DFT results

formula & space group & system & method & remark & result \\
\hline
trigonal S2 Se2 W1 Zr1 & P3m1 & -0.8% isotropic strain within the (0001) plane & GFN1-xTB (tight binding) & doubtful: it relaxed to a cell whose proportions differ from the given one's by over 8% & lowest optical-branch frequency at the BZ center (negative for an imaginary mode) 20.33 cm⁻¹ \\
orthorhombic ordered In$_{0.25}$Ga$_{0.75}$Sb & Pmm2 & - & DFT-r2SCAN & - & ΔH$_f$ -0.23 eV per atom \\
tetragonal Al1 In2 P1 Sb2 & I-4m2 & - & DFT-r2SCAN & - & atomic volume 30.0 Å^3/atom \\
hexagonal Co1 Mg2 Sn1 & P6$_3$/mmc & - & DFT-PBEsol & without LO-TO splitting & maximum zone-center phonon frequency (no LO-TO splitting) 289 cm⁻¹ \\